DFT results

V-substituted SiGe (F-43m, 1.56% V occupancy on the Si site, 3.7×10²⁰ cm⁻³), ordered alloy phase, periodic dopants in the neutral charge state, undoped r2SCAN lattice vectors, spin-orbit effects omitted by r2SCAN (remark: not checked against measurements) → majority-channel V d-level centroid in the conduction band, E − E$_{VBM}$ 1.29 eV, bottom of the V d level in the majority-spin channel of the conduction band, relative to the valence band maximum 1.01 eV, top of the majority-spin V d level in the conduction band above the valence band edge 1.64 eV, electron filling of the spin-majority V d-derived level in the conduction band 0.0 %, V weight of the majority-spin V d level in the conduction band 42 %